First-principles data

cubic PdRuAs (F-43m), lattice fixed to that of RuPdP
functional: r²SCAN
mean nearest-neighbour distance: 2.407 Å
mean distance between the arsenic site and the 8 closest atoms: 2.407 Å

orthorhombic TiSe2 (Pbcn), lattice fixed to that of PbSe2
functional: r²SCAN
mean nearest-neighbour distance: 2.387 Å
mean distance between the titanium site and the 6 closest atoms: 2.939 Å

rhombohedral Pt3Te2 (R32), +1.5% (11-20) biaxial strain, out-of-plane dimension fixed
functional: r²SCAN
mean nearest-neighbour distance: 2.676 Å
shortest Te–neighbor distance in the first coordination shell: 2.676 Å
maximum distance from Te to its first-shell neighbors: 2.734 Å

monoclinic AlGaIn4P6 (Cm), lattice fixed to that of In4GaAlAs6
functional: r²SCAN
mean nearest-neighbour distance: 2.557 Å
mean distance between the phosphorus site and the 4 closest atoms: 2.583 Å